DFT results

RPBE on rescaled r2SCAN geometries gives a self-supporting film (orientation (110), thickness 1.3 nm) of Al3Sc (scandium trialuminide) (Pm-3m) (9 atomic layers, both faces Al-terminated, with 4.2 H atoms/nm² adsorbed in an ordered layer on the top face, 300 K, current along [001]) (remark: not checked against measurements) a Sharvin conductance per unit width with E_F shifted by -0.2 eV of 9.14 G₀/nm, a Sharvin conductance per unit width with E_F shifted by -0.1 eV of 10.0 G₀/nm, a Sharvin conductance per unit width with E_F shifted by +0.1 eV of 8.92 G₀/nm and a Sharvin conductance per unit width with E_F shifted by +0.2 eV of 8.63 G₀/nm.
RPBE on rescaled r2SCAN geometries gives a self-supporting film (orientation (100), thickness 0.92 nm) of Mo3Si (trimolybdenum silicide) (Pm-3n) (7 atomic layers, both faces Mo/Si-terminated, 300 K, current along the more conductive in-plane <100> axis) (remark: not checked against measurements) a Sharvin conductance per unit width with E_F shifted by -0.2 eV of 7.14 G₀/nm, a Sharvin conductance per unit width with E_F shifted by -0.1 eV of 8.06 G₀/nm, a Sharvin conductance per unit width with E_F shifted by +0.1 eV of 8.54 G₀/nm and a Sharvin conductance per unit width with E_F shifted by +0.2 eV of 8.16 G₀/nm.
PBEsol + non-self-consistent spin-orbit coupling on rescaled r2SCAN geometries predicts that a self-supporting film (orientation (111), thickness 1.19 nm) of Au (gold) (Fm-3m) (5 atomic layers, with 6.8 F atoms/nm² adsorbed in an ordered layer on the top face, 300 K, current along [10-1]) (remark: not checked against measurements) has a Sharvin conductance per unit width with E_F shifted by -0.2 eV of 9.74 G₀/nm, a Sharvin conductance per unit width with E_F shifted by -0.1 eV of 9.42 G₀/nm, a Sharvin conductance per unit width with E_F shifted by +0.1 eV of 9.82 G₀/nm and a Sharvin conductance per unit width with E_F shifted by +0.2 eV of 10.0 G₀/nm.
PBEsol on rescaled r2SCAN geometries gives a self-supporting film (orientation (0001), thickness 5.1 nm) of Ti (titanium) (P63/mmc) (22 atomic layers, 300 K, current along [1-100]) (remark: not checked against measurements; functionals differ widely on its moments) a ballistic conductance divided by width (G_b/W) of 44.1 G₀/nm, a Sharvin conductance per unit area of 0.678 ×10¹⁵ S/m², a ballistic conductance per unit area normalised by its bulk value of 1.07, a CRTA conductivity divided by the bulk value at identical τ of 0.939 and a max(G_up, G_down)/G_total in the ballistic limit of 50 %.
RPBE on rescaled r2SCAN geometries predicts that a self-supporting film (orientation (112), thickness 1.83 nm) of Al3Ti (titanium trialuminide) (I4/mmm) (D022 structure, 8 atomic layers, 300 K, current along [11-1]) (remark: not checked against measurements; functionals differ widely on its moments) has a Sharvin conductance per unit width with E_F shifted by -0.2 eV of 10.8 G₀/nm, a Sharvin conductance per unit width with E_F shifted by -0.1 eV of 8.93 G₀/nm, a Sharvin conductance per unit width with E_F shifted by +0.1 eV of 8.57 G₀/nm and a Sharvin conductance per unit width with E_F shifted by +0.2 eV of 8.13 G₀/nm.
RPBE on rescaled r2SCAN geometries gives a self-supporting film (orientation (110), thickness 2.33 nm) of OsAl (Pm-3m) (11 atomic layers, 300 K, current along [1-10]) (remark: not checked against measurements) a ballistic conductance divided by width (G_b/W) of 27.7 G₀/nm, a Sharvin conductance per unit area of 0.909 ×10¹⁵ S/m², a ballistic conductance per unit area normalised by its bulk value of 0.682 and a CRTA conductivity divided by the bulk value at identical τ of 0.508.
r²SCAN gives a self-supporting film (orientation (010), thickness 1.24 nm) of TiSi2 (titanium disilicide) (Fddd) (with a the shortest axis and c the longest, 18 atomic layers, both faces Si-terminated and cut 0.72 Å above the next Ti layer, with 4.9 F atoms/nm² adsorbed in an ordered layer on the top face, 300 K, current along [10-1]) (remark: not checked against measurements) a Sharvin conductance per unit width with E_F shifted by -0.2 eV of 6.04 G₀/nm, a Sharvin conductance per unit width with E_F shifted by -0.1 eV of 5.90 G₀/nm, a Sharvin conductance per unit width with E_F shifted by +0.1 eV of 5.17 G₀/nm and a Sharvin conductance per unit width with E_F shifted by +0.2 eV of 4.74 G₀/nm.
RPBE on rescaled r2SCAN geometries predicts that a self-supporting film (orientation (001), thickness 2.12 nm) of Os2Al3 (I4/mmm) (15 atomic layers, both faces Al-terminated and cut 1.26 Å above the next Os layer, 300 K, current along [110]) (remark: not checked against measurements) has a ballistic conductance divided by width (G_b/W) of 14.3 G₀/nm, a Sharvin conductance per unit area of 0.516 ×10¹⁵ S/m², a ballistic conductance per unit area normalised by its bulk value of 0.927 and a CRTA conductivity divided by the bulk value at identical τ of 1.04.
PBEsol on rescaled r2SCAN geometries gives a self-supporting film (orientation (11-20), thickness 0.85 nm) of Al3Ir (P63/mmc) (4 atomic layers, 300 K, current along [1-100]) (remark: not checked against measurements) a Sharvin conductance per unit width with E_F shifted by -0.2 eV of 5.38 G₀/nm, a Sharvin conductance per unit width with E_F shifted by -0.1 eV of 4.87 G₀/nm, a Sharvin conductance per unit width with E_F shifted by +0.1 eV of 4.37 G₀/nm and a Sharvin conductance per unit width with E_F shifted by +0.2 eV of 4.53 G₀/nm.
RPBE on rescaled r2SCAN geometries gives a free-standing 3.07 nm thick (100) film of CoSi (P213) (56 atomic layers, both faces Co/Si-terminated and cut 1.32 Å above the next Co/Si layer, 300 K, current along the less conductive in-plane <100> axis) (remark: not checked against measurements; functionals differ widely on its moments; very sensitive to the Fermi level) a Sharvin conductance per unit width with E_F shifted by -0.2 eV of 10.9 G₀/nm, a Sharvin conductance per unit width with E_F shifted by -0.1 eV of 7.55 G₀/nm, a Sharvin conductance per unit width with E_F shifted by +0.1 eV of 5.44 G₀/nm and a Sharvin conductance per unit width with E_F shifted by +0.2 eV of 6.06 G₀/nm.
RPBE on rescaled r2SCAN geometries predicts that a self-supporting film (orientation (0001), thickness 1.09 nm) of TaSi2 (tantalum disilicide) (P6222) (5 atomic layers, 300 K, current along [11-20]) (remark: not checked against measurements) has a Sharvin conductance per unit width with E_F shifted by -0.2 eV of 7.81 G₀/nm, a Sharvin conductance per unit width with E_F shifted by -0.1 eV of 8.95 G₀/nm, a Sharvin conductance per unit width with E_F shifted by +0.1 eV of 9.59 G₀/nm and a Sharvin conductance per unit width with E_F shifted by +0.2 eV of 8.57 G₀/nm.
PBEsol + non-self-consistent spin-orbit coupling on rescaled r2SCAN geometries gives a self-supporting film (orientation (101), thickness 0.38 nm) of W2N (ditungsten nitride) (I41/amd) (6 atomic layers, both faces W-terminated and cut 0.94 Å above the next N/W layer, 300 K, current along [010]) (remark: not checked against measurements) a ballistic conductance divided by width (G_b/W) of 3.33 G₀/nm, a Sharvin conductance per unit area of 0.688 ×10¹⁵ S/m², a ballistic conductance per unit area normalised by its bulk value of 0.773 and a CRTA conductivity divided by the bulk value at identical τ of 0.342.
RPBE on rescaled r2SCAN geometries predicts that a self-supporting film (orientation (100), thickness 1.83 nm) of Al2Sc (Fd-3m) (19 atomic layers, both faces Al-terminated, 300 K, current along the less conductive in-plane <110> axis) (remark: not checked against measurements) has a Sharvin conductance per unit width with E_F shifted by -0.2 eV of 9.46 G₀/nm, a Sharvin conductance per unit width with E_F shifted by -0.1 eV of 9.20 G₀/nm, a Sharvin conductance per unit width with E_F shifted by +0.1 eV of 8.07 G₀/nm and a Sharvin conductance per unit width with E_F shifted by +0.2 eV of 7.90 G₀/nm.
PBEsol + non-self-consistent spin-orbit coupling on rescaled r2SCAN geometries gives a self-supporting film (orientation (001), thickness 1.17 nm) of TaAs (tantalum monoarsenide) (I41md) (8 atomic layers, unlike faces with the top one Ta-terminated, with 8.4 O atoms/nm² adsorbed in an ordered layer on the top face, 300 K, current along the more conductive in-plane <100> axis) (remark: not checked against measurements) a ballistic conductance divided by width (G_b/W) of 5.01 G₀/nm, a Sharvin conductance per unit area of 0.333 ×10¹⁵ S/m², a ballistic conductance per unit area normalised by its bulk value of 10.1 and a CRTA conductivity divided by the bulk value at identical τ of 12.8.
r²SCAN gives a self-supporting film (orientation (110), thickness 1.86 nm) of RuSi (ruthenium monosilicide) (Pm-3m) (9 atomic layers, 300 K, current along [1-10]) (remark: not checked against measurements) a ballistic conductance divided by width (G_b/W) of 10.9 G₀/nm, a Sharvin conductance per unit area of 0.454 ×10¹⁵ S/m², a ballistic conductance per unit area normalised by its bulk value of 1.05 and a CRTA conductivity divided by the bulk value at identical τ of 0.749.
PBEsol + non-self-consistent spin-orbit coupling on rescaled r2SCAN geometries predicts that a free-standing 0.64 nm thick (111) film of Nb3Al (Pm-3n) (9 atomic layers, both faces Al-terminated, 300 K, current along [10-1]) (remark: not checked against measurements) has a Sharvin conductance per unit width with E_F shifted by -0.2 eV of 3.46 G₀/nm, a Sharvin conductance per unit width with E_F shifted by -0.1 eV of 3.40 G₀/nm, a Sharvin conductance per unit width with E_F shifted by +0.1 eV of 2.51 G₀/nm and a Sharvin conductance per unit width with E_F shifted by +0.2 eV of 2.11 G₀/nm.
PBEsol on rescaled r2SCAN geometries predicts that a free-standing 0.22 nm thick (110) film of Ru2Al3 (I4/mmm) (1 atomic layer, 300 K, current along [1-1-1]) (remark: not checked against measurements) has a Sharvin conductance per unit width with E_F shifted by -0.2 eV of 2.76 G₀/nm, a Sharvin conductance per unit width with E_F shifted by -0.1 eV of 2.59 G₀/nm, a Sharvin conductance per unit width with E_F shifted by +0.1 eV of 2.24 G₀/nm and a Sharvin conductance per unit width with E_F shifted by +0.2 eV of 2.07 G₀/nm.
PBEsol + non-self-consistent spin-orbit coupling on rescaled r2SCAN geometries predicts that a self-supporting film (orientation (110), thickness 1.06 nm) of AuAl2 (gold dialuminide) (Fm-3m) (5 atomic layers, 300 K, current along [001]) (remark: not checked against measurements) has a Sharvin conductance per unit width with E_F shifted by -0.2 eV of 8.07 G₀/nm, a Sharvin conductance per unit width with E_F shifted by -0.1 eV of 7.92 G₀/nm, a Sharvin conductance per unit width with E_F shifted by +0.1 eV of 6.07 G₀/nm and a Sharvin conductance per unit width with E_F shifted by +0.2 eV of 5.31 G₀/nm.
PBEsol + non-self-consistent spin-orbit coupling on rescaled r2SCAN geometries gives a free-standing 0.48 nm thick (110) film of ZrSi2 (Cmcm) (8 atomic layers, both faces Si-terminated and cut 0.37 Å above the next Si layer, 300 K, current along [001]) (remark: not checked against measurements; partly reconstructed from the ideal cut) a ballistic conductance divided by width (G_b/W) of 3.06 G₀/nm, a Sharvin conductance per unit area of 0.501 ×10¹⁵ S/m², a ballistic conductance per unit area normalised by its bulk value of 1.33 and a CRTA conductivity divided by the bulk value at identical τ of 1.07.
r²SCAN gives a self-supporting film (orientation (110), thickness 1.25 nm) of OsSi (osmium monosilicide) (Pm-3m) (6 atomic layers, 300 K, current along [001]) (remark: not checked against measurements) a Sharvin conductance per unit width with E_F shifted by -0.2 eV of 10.9 G₀/nm, a Sharvin conductance per unit width with E_F shifted by -0.1 eV of 10.9 G₀/nm, a Sharvin conductance per unit width with E_F shifted by +0.1 eV of 10.4 G₀/nm and a Sharvin conductance per unit width with E_F shifted by +0.2 eV of 9.68 G₀/nm.
PBEsol on rescaled r2SCAN geometries predicts that a self-supporting film (orientation (110), thickness 1.27 nm) of TiAl (titanium monoaluminide) (P4/mmm) (indices of the four-atom cell, 9 atomic layers, both faces Al-terminated, 300 K, current along [1-10]) (remark: not checked against measurements; a lower magnetic state may have been missed) has a Sharvin conductance per unit width with E_F shifted by -0.2 eV of 12.9 G₀/nm, a Sharvin conductance per unit width with E_F shifted by -0.1 eV of 11.7 G₀/nm, a Sharvin conductance per unit width with E_F shifted by +0.1 eV of 11.1 G₀/nm and a Sharvin conductance per unit width with E_F shifted by +0.2 eV of 12.1 G₀/nm.
r²SCAN predicts that a self-supporting film (orientation (101), thickness 0.75 nm) of CuAl2 (copper dialuminide) (I4/mcm) (12 atomic layers, both faces Al-terminated and cut 0.34 Å above the next Cu layer, with 4.3 F atoms/nm² adsorbed in an ordered layer on the top face, 300 K, current along [010]) (remark: not checked against measurements) has a ballistic conductance divided by width (G_b/W) of 6.14 G₀/nm, a Sharvin conductance per unit area of 0.635 ×10¹⁵ S/m², a ballistic conductance per unit area normalised by its bulk value of 0.684, a CRTA conductivity divided by the bulk value at identical τ of 0.337 and a ballistic conductance relative to the clean film along the same crystal direction of 0.945.
PBEsol on rescaled r2SCAN geometries gives a self-supporting film (orientation (001), thickness 2.95 nm) of NbAs (niobium monoarsenide) (I41md) (20 atomic layers, unlike faces with the top one Nb-terminated, with 8.3 O atoms/nm² adsorbed in an ordered layer on the top face, 300 K, current along the less conductive in-plane <100> axis) (remark: not checked against measurements) a Sharvin conductance per unit width with E_F shifted by -0.2 eV of 10.4 G₀/nm, a Sharvin conductance per unit width with E_F shifted by -0.1 eV of 8.27 G₀/nm, a Sharvin conductance per unit width with E_F shifted by +0.1 eV of 6.70 G₀/nm and a Sharvin conductance per unit width with E_F shifted by +0.2 eV of 9.52 G₀/nm.
PBEsol on rescaled r2SCAN geometries predicts that a self-supporting film (orientation (11-20), thickness 0.65 nm) of MoP (molybdenum monophosphide) (P-6m2) (4 atomic layers, with 5.6 N atoms/nm² adsorbed in an ordered layer on the top face, 300 K, current along [0001]) (remark: not checked against measurements; functionals differ widely on its moments) has a ballistic conductance divided by width (G_b/W) of 5.34 G₀/nm, a Sharvin conductance per unit area of 0.644 ×10¹⁵ S/m², a ballistic conductance per unit area normalised by its bulk value of 0.849, a CRTA conductivity divided by the bulk value at identical τ of 0.289, a ratio of majority-spin to total ballistic conductance of 44 % and a ballistic conductance relative to the clean film along the same crystal direction of 0.966.